With PET-OMat-S (machine-learned potential), we obtain for ReAlSi (space group I4mm, no. 107) a ΔHf of -0.5 eV per atom.

With LDA, we obtain for Ba2Pb3SnS6 (space group C2, no. 5) (remark: doubtful: it includes the strain energy of another functional's geometry) a ΔHf of -1.1 eV per atom.

Calculations on VFe3O6 (space group R3, no. 146) with r²SCAN (remark: not the ground state; doubtful) yield a ΔHf of -1.9 eV per atom.

With r2SCAN+rVV10+SOC, we obtain for Hf4NbVC6 (space group C2/m, no. 12) a ΔHf of -0.9 eV per atom.

Calculations on TaAlW2 (space group Fm-3m, no. 225) with PBEsol yield a ΔHf of 0.1 eV per atom.

With PBEsol, we obtain for Mg2Zn4Se3Te3 (space group P3m1, no. 156) a ΔHf of -0.7 eV per atom.

With MS2, we obtain for NbSe (space group P-6m2, no. 187) a ΔHf of -0.6 eV per atom.

Calculations on ordered Mg0.2Cd0.4Hg0.4Te (space group I-4m2, no. 119) with r2SCAN+SOC yield a ΔHf of -0.5 eV per atom.

With r²SCAN, we obtain for BaYBS4 (space group C2/m, no. 12) a ΔHf of -1.8 eV per atom.

Calculations on SnHfO3 (space group R3m, no. 160) (initial space group R3c) with PBEsol yield a ΔHf of -2.6 eV per atom.

With mBEEF, we obtain for ordered Hf0.5Ti0.5B2 (space group P6/mmm, no. 191) a ΔHf of -1.0 eV per atom.

With r2SCAN+rVV10, we obtain for AlSiS (space group R-3m, no. 166) a ΔHf of -0.7 eV per atom.